formula  symmetry  method  remark  maximum zone-center phonon frequency (no LO-TO splitting) [cm⁻¹]
Ag5InSbO6  P312  MACE-MPA-0 (machine-learned potential)  without LO-TO splitting  522
Pb3Hf2S7  I4/mmm  PET-OMat-S (machine-learned potential)  without LO-TO splitting  375